Q: What does HSE06-D3(BJ)//r2SCAN+rVV10 with a CCSD(T) cluster correction give for the etch step (*Si)2SiF2 + HCl(g) → (*Si)SiClF2 + *SiH (HCl breaking the Si-Si back bond; once the site has reacted with 1 F2) on fluorine-passivated Si(100)-2×1 surface with one fluorine atom on each dimer atom (1.18 nm² supercell) (remark: r2SCAN+rVV10 missed its lab check on barriers)?
A: The activation barrier (from the adsorbed state) is 2.16 eV, the transition-state energy (relative to the separated reactants) is 1.98 eV, the reverse barrier is 2.73 eV and the overall barrier (largest rise from any state to a later one) is 2.16 eV.

Task: estimate the r2SCAN on r2SCAN+rVV10 geometries result for a B atom (bonded to 3 Cl, and to N of the surface) of intact adsorbed BCl3 on bare β-Si3N4(0001) (coverage 0.67 per nm²) (remark: the surface is metastable, as it has a lower form; at best metastable, as a reacted form is lower).
Answer: Bader charge of B (ground state) 2.07 e

Task: estimate the r2SCAN on r2SCAN+rVV10 geometries result for a Cl atom (bonded to Ir of the surface) of adsorbed atomic Cl on Ir(111) surface with a 1/4 ML (2×2) oxygen overlayer in fcc hollow sites (coverage 0.98 × 10¹⁴ cm⁻²).
Answer: Bader charge of Cl (ground state) -0.38 e, Bader charge of Cl (with the core hole, counting its charge) 0.07 e and adsorbate's gain of Bader electrons with the core hole (which overstates the charge transfer) 0.56

Q: What does r2SCAN ΔSCF give for a complex of interstitial hydrogen and boron incorporated on the silicon sublattice (H_i–B_Si) in sinoite (Si2N2O) (charge 0, atom: O with 1 H at 0.96 Å and 1 Si at 1.64 Å, 1.0 Å from the defect) (remark: such values missed their lab check)?
A: The core-level O 1s binding-energy shift (relative to the perfect crystal) is 0.54 eV, the initial-state part of the O 1s shift (relative to the perfect crystal) is 0.22 eV and the final-state (screening) part of the O 1s shift (relative to the perfect crystal) is 0.32 eV.